First-principles data

r2SCAN with HSE06 band edges gives $\mathrm{Li_{i}}$ in corundum-type indium(III) oxide (R$\bar{3}$c) a charge-state transition level (+/0) referenced to the VBM of 2.72 eV and a charge-state transition level (+/0) under the CBM of 0.02 eV.
r²SCAN gives the (10$\bar{1}$0) facet of La(CO$_{3}$)F (lanthanum fluorocarbonate) (P$\bar{6}$2m) (outermost layer O, subsurface C, from the bulk band edges) an ionization energy of 6.21 eV.
r2SCAN+rVV10 predicts that the (001) surface of Tb16B4Br23 (C2/m) (ending in Br (out of 3 Br) over 2 Br (out of 3 Br) and 2 Tb) has an isotropic part of the surface stress tensor (positive for tension) of 0.0 N/m.
HSE06 gives the (001) surface of K2SrTa2O7 (I4/mmm) (ending in K over O, from the bulk band edges) an ionization energy of 4.91 eV.
r²SCAN predicts that the (131) facet of Ba$_{5}$LaO$_{6}$ (barium lanthanum oxide) (C2/m) (outermost layer O, subsurface Ba$_{5}$LaO$_{4}$) has an electron work function of 2.54 eV.
r²SCAN predicts that the (110) facet of La$_{2}$MgNi$_{2}$ intermetallic (P4/mbm) (outermost layer 2 Mg, subsurface La and, on the other side, outermost layer La, subsurface Ni) has a mean surface excess energy per unit area of 1.02 J/m^2 and an isotropic part of the mean tensile surface stress of 0.5 N/m.
r2SCAN+rVV10 gives Ca4O3(OH)2 (P-3m1) an O–H nearest-neighbor distance of 0.96 Å and a Ca–O nearest-neighbor distance of 2.31 Å.
r2SCAN with HSE06 band edges gives $\mathrm{Mg_{Al}}$ in SrAl$_{4}$O$_{7}$ (strontium dialuminate) (C2/c) (site 8f at 0.12 0.44 0.77, in the growth that favours it most) a formation energy in the +1 charge state with the Fermi level at the valence band maximum of 3.07 eV, a formation energy in the 0 charge state with the Fermi level at the valence band maximum of 2.19 eV and a formation energy in the -1 charge state with the Fermi level at the valence band maximum of 3.46 eV.
r²SCAN gives a (111)-oriented cubic Sc$_{3}$In surface (outermost layer Sc$_{3}$In, subsurface Sc$_{3}$In) a μ$_{loc}$ (topmost Sc atoms) of 0.62 Bohr magnetons.
r²SCAN predicts that the (021) facet of BaRh$_{2}$Si$_{9}$ (barium rhodium silicide) (C2/c) (outermost layer Ba (out of BaRh), subsurface Si, Rh (out of BaRh) and Si) has an outward relaxation of surface Ba atoms relative to the slab center of -0.17 Å.
r2SCAN+rVV10 gives NiTeF$_{2}$ (P2/c) a Ni–F nearest-neighbor distance of 2.01 Å and a nearest-neighbour Te–Te distance of 2.83 Å.
HSE06 predicts that antimony hopping between interstitial positions in CdTe (cadmium telluride) (triply positive) has an energy barrier for three-dimensional migration of 0.57 eV.